Compound  Space group  System  Theory  Remark  Result
monoclinic HfO2  P21/c  N on O's site, on the O site with 3 Hf neighbours at a mean 2.08 Å, net spin 1 μB at charge 0 and 0 μB at charge -1, in a metastable form at charge -1  DFT-r2SCAN  one charge is never the lowest (negative U); such values missed their lab check  emission width at 0 K (electron capture at charge 0) 0.51 eV
diamond cubic Si  Fd-3m  interstitial Re, net spin 0 μB at charge +1 and 1 μB at charge 0  DFT-r2SCAN  such values missed their lab check  emission width at 0 K (electron capture at charge +1) 0.06 eV; emission width at 0 K (hole capture at charge 0) 0.06 eV
alpha-quartz SiO2  P3221  Ir on Si's site, net spin 1 μB at charge +2 and 0 μB at charge +1  HISS  such values missed their lab check  emission width at 0 K (electron capture at charge +2) 0.55 eV
beta-silicon nitride  -  Si on the N site (Si_N), N site, CN = 3 (Si), d_avg = 1.73 Å, M = 1 μB (q = +2), 0 μB (q = +1)  DFT-HSE06  such values missed their lab check  emission width at 0 K (electron capture at charge +2) 0.64 eV
4H-silicon carbide  P6_3mc  O interstitial defect (O_i), overall spin moment 1 μB when the defect charge is -1, 0 μB when it is -2, metastable arrangement when it is -1  DFT-HSE06  one charge is never the lowest (negative U); such values missed their lab check  emission width at 0 K (electron capture at charge -1) 0.65 eV
wurtzite GaN  P63mc  vacancy of N, net spin 0 μB at charge +3 and 1 μB at charge +2  HISS  one charge is never the lowest (negative U); such values missed their lab check  emission width at 0 K (electron capture at charge +3) 0.42 eV